Simulation summary

formula & symmetry & case & functional & remark & result \\
\hline
hydroxylated α-Al2O3(0001), with 15.3 bridging OH per nm², after replacing 10.2 OH per nm² by Br & - & reaction OH(surface) + 1/2 Br2(g) → Br(surface) + 1/2 O2(g) + 1/2 H2(g), 1.37 nm² cell & rev-vdW-DF2//r²SCAN+rVV10 & not checked against measurements; a rebuilt layer, which a real surface needn't reach & average reaction energy from zero to this coverage 2.44 eV \\
W(110) (clean surface) & - & bis(cyclopentadienyl)dimethylhafnium adsorbed on a full inhibitor layer of (dimethylamino)trimethylsilane (bound by SiMe3(NMe2) → SiC5H14N* + ½ H2; 2.0 per nm²), in-plane cell area 1.48 nm², pressure of the gas 10 Pa & transition-state theory on r²SCAN+rVV10 & not checked against measurements; with estimated vibrations & base-10 logarithm of the equilibrium fractional coverage of the intact adsorbate at 250 °C, without reactions -8.5 \\
monoclinic (P21/c) Hf0.5Zr0.5O2 with Sc on 6.25% of the cation sites and compensating vacancies on 1.56% of the O sites & - & stress-free, one quasi-random Hf15Zr15Sc2O63 cell & PBEsol & not checked against measurements & mean high-frequency relative permittivity 5.08 \\
a free-standing (111) film of 5 cation layers cut from cubic P-43m ZrO2 & - & with 2 × (O replaced by NH) on each face per 45 Å² cell & PBEsol on r²SCAN+rVV10 geometries & not checked against measurements; the film left that phase as it relaxed, and what it became depends on the search; the bare film was held to its symmetry & reaction energy relative to the bare film per O replaced by NH, with NH$_3$ consumed and H$_2$O released (negative if favorable) 0.917 eV \\
tetragonal P42/nmc phase of HfO$_2$ with Sn on 6.25% of the cation sublattice and charge-uncompensated vacancies on 1.56% of the O sublattice & - & no applied stress, one SQS realization with cell contents Hf$_{30}$Sn$_2$O$_{63}$ & LDA & the same calculation in r2SCAN+rVV10 missed its lab check; the tetragonal cell is distorted, and is tetragonal only on average & mean static dielectric constant at fixed strain 34.2; smallest eigenvalue of the static ε$_r$ tensor at zero strain change 20.5; intermediate principal component of the static permittivity tensor (clamped) 38.5; highest principal static relative permittivity at constant strain 43.7 \\
the reaction CH2CCCHCHC* → CHCCCHCHC* + H* on Al/Ir-terminated IrAl(110) & - & - & rev-vdW-DF2 & - & breaking C-H bond distance at the TS 1.48 Å; magnitude of the imaginary vibrational wavenumber at the saddle point, slab kept rigid 728 cm-1; total net Bader charge of the adsorbed species in the TS geometry -1.99 e; ZPE correction to E$_a$,fwd -0.21 eV \\
tetragonal WSi$_2$ & I4/mmm, tetragonal & diffusion of interstitial Cu & r2SCAN & not checked against measurements; may not be converged with the cell's size & transition-state solution energy of Cu, highest saddle, vs. elemental bulk Cu 6.64 eV \\
an isolated pair of neutral Fe and Os atoms & - & lowest electronic state found, head-on collision, by centre-of-mass energy & scalar-relativistic CCSD(T) & not checked against measurements; lacks spin-orbit coupling, which matters here; less sure, as one determinant describes the pair poorly & r$_{min}$(E = 1 eV) 1.726 Å; r$_{min}$(E = 3 eV) 1.642 Å; r$_{min}$(E = 10 eV) 1.465 Å \\